Computed values

We ran HSE06 on Al1 O6 Sc3 [R3, rhombohedral] and found that its calculated VBM–CBM gap is 6.22 eV.

When Be3 S1 Se2 Te1 Zn1 [Cm, monoclinic] is calculated with PBE, the direction-averaged hole mass mh (harmonic mean) is 0.357 mₑ, the isotropic shear modulus μ (Hill approximation) is 42.50 GPa, the Young's modulus (Voigt–Reuss–Hill average) is 105.4 GPa, the highest Γ-point phonon frequency of the simulation cell is 561.9 cm⁻¹ and the mixing enthalpy with respect to R3m Be3ZnSSe3 and R3m Be3ZnSTe3 is 20.84 meV per atom.